At the r²SCAN molecular dynamics level, one impact of a neutral 50 eV Ar atom on chlorinated m-HfO2(-111) with 2.3 singly coordinated and 6.9 bridging Cl per nm² (incident along the normal, on a line that passes 0.48 Å from Cl 1.1 Å above the top and 1.72 Å from Hf 0.6 Å below the top, slab at 0 K, depths below the host's highest atom, negative above it) (remark: one trajectory, not a mean) shows a projectile KE after 39.7 fs of 5.33 eV, a projectile KE after 92.7 fs of 0.89 eV, a projectile KE after 131.1 fs of 2.58 eV, a projectile KE after 165.2 fs of 2.91 eV and a projectile KE after 201.2 fs of 3.03 eV.